Simulation summary

Crystal, Space group, Method, Remark, Energy of formation [eV/atom]
Zr2Sn3S3Se7, Cm, rVV10, -, -0.73
Sc2FeRuCo4C2, I4/mmm, r²SCAN, -, -0.23
CoPdGe2Si2, R3m, vdW-DF-cx, doubtful: it includes the strain energy of another functional's geometry, -0.19
Y5Cu4Al, P4/mmm, r²SCAN, -, -0.29
K4InCl5, I4/m, vdW-DF2, doubtful: it includes the strain energy of another functional's geometry, -2.20
MgLi2SiSe2S2, C2, LDA, -, -1.11
Mn3VCr3Ru, Pmmm, GGA-PBEsol, doubtful, 0.03
LaZnAsN, P6_3mc, GAM, doubtful: it includes the strain energy of another functional's geometry, -0.32